Computed values

crystal & system & theory & remark & result \\
\hline
amorphous InGaZnO4 (cooled at 270 K/ps) & Zn atom (neighbours O at 1.94, 2.02, 2.05, 2.15 and 2.19 Å; nearest metal Ga at 2.75 Å), defect-free, quenched sample 8 & LAK ΔSCF on r2SCAN geometries & not checked against measurements; a learned potential made the glass & core-level Zn 2p binding-energy shift (relative to its element's mean in the defect-free film) -0.20 eV \\
methylated amorphous SiO$_2$ as a model for SiOCH, with 2.8 Si–CH$_3$ nm⁻² and 1.4 OH nm⁻² & reaction O-H* + SiH2(NEt2)2 → O-SiH2(NEt2)* + HNEt2 (SiH2(NEt2)2 = bis(diethylamino)silane) at a full inhibitor layer of (dimethylamino)trimethylsilane (bound by SiMe3(NMe2) + H* → SiC3H9* + C2H7N; 0.7 per nm²), 1.45 nm² cell, gas at 10 Pa & transition-state theory on ωB97M-V//r2SCAN+rVV10 & not checked against measurements; a higher saddle may lie on the way; an unconfirmed saddle; one patch of a glass that a learned potential made; the by-product is still bonded; the slab may have a lower form; with estimated vibrations & log10 of the net rate per site in s⁻¹, ignoring competing reactions (150 °C) -6.9; log10 of the net rate per site in s⁻¹, ignoring competing reactions (250 °C) -6.2; log10 of the net rate per site in s⁻¹, ignoring competing reactions (350 °C) -5.8 \\